First-principles data

Calculations on CrInO2 in R-3m, #166 (under biaxial strain of +1.5% in the (11-20) plane) with r2SCAN yield a net moment of 0.75 μB/atom. Calculations on PdNi2Zn in P4/mmm with r2SCAN+rVV10 yield a net moment of 0.35 μB/atom. Calculations on Cu3Li in Pmm2, #25 with PBEsol yield an energy of formation of -0.01 eV/atom. Calculations on YGaK2O4 in P2/m, #10 with HISS+SOC yield a bulk modulus of 108 GPa. Calculations on CsHI2 in C2/c with HSE06+BSE yield a binding energy of the lowest direct exciton of 1.486 eV, an energy of the lowest bright exciton of 3.850 eV and a refractive index at 589 nm with excitons of 2.046. Calculations on V2MgBr6 in C2/m, #12 with rVV10 (remark: not the ground state) yield a mean electron mass of 1.41 m_e. Calculations on Sr4As in Pm-3m, #221 with PBEsol (remark: doubtful) yield an electron-phonon coupling constant λ of 0.280 and an electrons' mean free path at 300 K of 3.348 nm. Calculations on HfZrS3Te in P3m1, #156 with r2SCAN+rVV10 yield a volume of 24.9 Å³/atom.